| Compound | Space group | Case | Theory | Remark | Result |
|---|---|---|---|---|---|
| ErCsS2 | R-3m | - | r²SCAN50 | - | largest spin moment on one atom 3.017 μB |
| NiPtHf2Ge2 | R3m | - | HSE06 | - | theoretical smallest direct gap 1.787 eV |
| Al5PtIn | P4/mmm | - | HISS | - | theoretical band gap 0.0 eV |
| ordered NaCuSe0.5Te0.5 | P-6m2 | - | PET-MAD-S 1.6 (machine-learned potential) | - | elastic constant C44 12.81 GPa; Poisson's ratio (Hill average) 0.271; longitudinal speed of sound in a polycrystal 3.831 km/s; transverse speed of sound in a polycrystal 2.148 km/s; elastic Debye temperature 254.6 K |
| ordered ZrS1.5Te0.5 | P3m1 | - | rVV10 | without LO-TO splitting | highest zone-center phonon frequency 314 cm-1 |
| Sn8RhRu3 | P422 | - | SevenNet-0 (machine-learned potential) | - | volume 20 Å³/atom |
| AgTiF6 | P-1 | - | LDA | - | largest spin moment on one atom 0.586 μB |
| AlNiRuTi | F-43m | cell parameters taken from TiRuRhAl | HSE06 | - | net magnetic moment 0.2 μB/atom |
| RuZr2 | P-3m1 | - | PET-MAD-S 1.6 (machine-learned potential) | - | elastic constant C44 64.13 GPa; Poisson's ratio (Hill average) 0.336; longitudinal speed of sound in a polycrystal 4.745 km/s; transverse speed of sound in a polycrystal 2.357 km/s; elastic Debye temperature 295.9 K |
| GaPtRuGe | F-43m | - | MACE-MPA-0 (machine-learned potential) | - | formation energy -0.2 eV/atom |
| ordered Mg0.25Cd0.5Hg0.25Te | Amm2 | - | r²SCAN+D3(BJ) | - | formation energy -0.6 eV/atom |
| RhAsSe | P213 | under an applied pressure of 10 GPa | HSE12s | - | theoretical band gap 1.7 eV |